| crystal | space group | system | measured | method | lattice contribution to the c-axis thermal conductivity at 300 K from Boltzmann transport theory at the r2SCAN level [W/(m·K)] |
|---|---|---|---|---|---|
| zircon-type NbBO₄ | - | temperature: 300 | - | DFT-r2SCAN | 46.20 |
| orthorhombic NbReS₄ | Pmma, no. 51 | temperature: 300 | - | r²SCAN+rVV10 | 70.06 |
| delafossite AuAlO₂ | R3̄m, no. 166 | temperature: 300 | - | DFT-r2SCAN | 34.83 |
| orthorhombic K₃InSb₂ | Ibam, no. 72 | temperature: 300 | - | r²SCAN+rVV10 | 0.72 |
| tetragonal CdZnSb₄ | P4₁, no. 76 | temperature: 300 | - | DFT-r2SCAN | 3.51 |
| zinc-blende ZnO | - | temperature: 300, grain: 20 | ZnO (P63mc): thermal conductivity = 54 W/(m K) (single crystal, along c, 300 K) | DFT-r2SCAN | 53.01 |
| As2Te3 | P21/c | temperature: 300 | As2Te3 (C2/m): thermal conductivity = 0.025 W/(cm K), or 2.5 W/(m K) (300 K, lattice part) | r²SCAN+rVV10 | 1.20 |
| cubic Cu₆TaNbTe₈ | F4̄3m, no. 216 | temperature: 300 | - | DFT-r2SCAN | 4.39 |
| orthorhombic BaGeSi | Pnma, no. 62 | temperature: 300 | - | DFT-r2SCAN | 1.12 |
| orthorhombic K₂Hg₂Sb₂Te₅Se | Pmn2₁, no. 31 | temperature: 300 | - | DFT-r2SCAN | 0.27 |
| hexagonal Lu₂ScGa₃O₉ | P6₃cm, no. 185 | temperature: 300 | - | DFT-r2SCAN | 14.22 |
| monoclinic Cs₄BeBiAs | P2₁/m, no. 11 | temperature: 300 | - | r²SCAN+rVV10 | 0.46 |
| triclinic Ba₃Al₄O₉ | P1̄, no. 2 | temperature: 300 | - | DFT-r2SCAN | 2.93 |
| tetragonal osmium tetraboride (OsB₄) | P4₂/nmc, no. 137 | temperature: 300 | - | DFT-r2SCAN | 73.65 |
| tetragonal Li₆Zn₃Ge₃O₄N₄F₄ | I4̄, no. 82 | temperature: 300 | - | DFT-r2SCAN | 6.67 |
| tetragonal CdSb₂ | I4₁22, no. 98 | temperature: 300 | - | r²SCAN+rVV10 | 2.52 |